1. ordered Si0.5Sn0.5 (space group P4_322), (001) surface, 7.4 Å slab, dangling bonds saturated with H: LAK conduction band minimum below the vacuum level 3.4 eV
2. Ga2Li2SeTe3 (space group C2): PBEsol theoretical electronic band gap 1.8 eV
3. NbO6Ra2V (space group I4/mmm), La_{Ra}, 1/6 substitution: HISS (remark: not the ground state) net spin magnetisation per cell 6.95 μB, highest spin moment of any atom 1.894 μB
4. AlO3Y (space group Pnma), (001) surface, 7.7 Å thick film: r2SCAN conduction band minimum below the vacuum level 2.5 eV
5. Au5Bi4Cu (space group I4), (110) surface, 6.1 Å thick film: r2SCAN (remark: doubtful: the k-mesh, or the interpolation on it, may be too coarse) work function Φ 4.2 eV
6. AgBaGa3 (space group I4mm), (100) surface, 9.0 Å thick film: BEEF-vdW (remark: doubtful) DOS within ~0.2 eV of E_F 0.642 states/eV per atom
7. AsCu3S4 (space group P-43m), As_{S}^0, 32 atoms/cell: vdW-DF2 DOS within ~0.4 eV of E_F 0.397 states/eV per atom
8. HfIn7Pt12 (space group P3m1), far configuration: r2SCAN+D3(BJ)-ATM+SOC (remark: doubtful: it includes the strain energy of another functional's geometry) pair interaction energy E_int (negative values indicate attraction) -0.431 eV
9. Co2Ga4Mn (space group P4/mmm): PBEsol+DMFT highest long-lived on-site d-electron moment in the paramagnetic (PM) phase 1.656 μB, instantaneous d-shell moment (maximum over sites) 2.444 μB
10. Al8Ir2Rh (space group Immm): r2SCAN formation energy from the elements -0.7 eV per atom
11. AgAl2Au2La (space group P-3m1), (11-20) surface, 11.0 Å thick film: r2SCAN surface energy σ 1.1 J/m²
12. AuSe3SrY (space group P2_1/m), (010) surface, 10.2 Å thick film: HSE06 theoretical minimum direct band gap 2.120 eV
13. Sr5CaZn4 (space group P4/mmm): PET-MAD-S 1.6 (machine-learned potential) volume 33 A^3/atom
14. Cu2ZnGeTe4 (space group I-4), Ga substituting for Ge, 1 in 5: vdW-DF3-opt1 (remark: doubtful: it includes the strain energy of another functional's geometry) energy of substitution -0.7 eV
15. Ga12PtY4 (space group Im-3m), Si_{Ga} (12-fold site), 1/24 substitution: PBEsol DOS within ~0.4 eV of E_F 0.281 states/eV per atom
16. Cl3RbSn (space group Amm2), (010) surface, 11.4 Å thick film: MS0 (remark: doubtful: the cells may differ in a second way, such as a distortion that only some of them made, so their differences needn't come from the stated change) theoretical minimum direct band gap 2.671 eV
17. YScInAl (space group F-43m): rev-vdW-DF2 (remark: doubtful) average Fermi velocity 3.183 10⁵ m/s
18. In2S (space group P31m), (10-10) surface, 22.8 Å thick film: BEEF-vdW VBM depth below vacuum 3.7 eV
19. wurtz-stannite Cu2MgS4Si, Ni_{Mg}, 1/4 substitution: PBEsol+SOC net spin magnetisation per cell 1.988 μB, highest spin moment of any atom 1.019 μB, largest single-atom μ_orb (magnitude) 0.165 μB
20. RuSi3Th (space group I4mm): r2SCAN+SOC theoretical electronic band gap 0.0 eV
21. AlAsIn3P2Sb (space group Ima2): HSE06 theoretical electronic band gap 0.7 eV
22. Rh5Ti6V (space group C2/m), Au_{Rh} (next to 4 Rh, 8 Ti and 2 V), 1/15 substitution: PBEsol energy of substitution 1.3 eV
23. Ag2HgSe3SiTe (space group Cm), (010) surface, 4.2 Å thick film: HISS+SOC (remark: doubtful: it includes the strain energy of another functional's geometry) surface energy σ 0.3 J/m²
24. Al2Ga2P3Sb (space group Pm): HSE06 theoretical largest spacing between adjacent energy levels near the Fermi level 1.136 eV, theoretical energy gap between occupied and unoccupied states 1.136 eV
25. GaN8ScY6 (space group R-3m), Si_{N} (site 2 of 4), 1/24 substitution: r2SCAN net spin magnetisation per cell 1 μB, highest spin moment of any atom 0.364 μB
26. ScFeGe (space group P4/nmm), neutral Sc-on-Ge antisite, 24-atom cell: HSE12s DOS within ~0.4 eV of E_F 0.445 states/eV per atom, spin polarization P close to the Fermi level -17.73 %, net spin magnetisation per cell 21.27 μB, highest spin moment of any atom 3.305 μB
27. Ga6PAs5 (space group C2), neutral Cu interstitial, 36-atom cell, from the pure elements: vdW-DF3-opt1 (remark: doubtful: it includes the strain energy of another functional's geometry) E_f 2.1 eV
28. Ti5Ru6As (space group Immm), (001) surface, 12.9 Å film: r2SCAN+D3(BJ) theoretical electronic band gap 0.0 eV
29. Pb3SSeTe (space group P3m1), Bi_{Se} (site 2 of 2), 1/6 substitution: r2SCAN+rVV10 (remark: doubtful) net spin magnetisation per cell 0.127 μB, highest spin moment of any atom 0.036 μB
30. YMnCo4 (space group F-43m), neutral Co vacancy, 24-atom cell: optPBE-vdW DOS within ~0.4 eV of E_F 1.083 states/eV per atom, spin polarization P close to the Fermi level -59.34 %, highest spin moment of any atom 3.667 μB
31. Cd2S5SeZn4 (space group Cm), Se_{S}^0 (site 4 of 5), 36-atom supercell, elemental reference states: r2SCAN E_f 0.2 eV
32. AuIn4Sb (space group R-3m), (11-20) surface, 4.6 Å thick film: r2SCAN+SOC (remark: doubtful) work function Φ 4.3 eV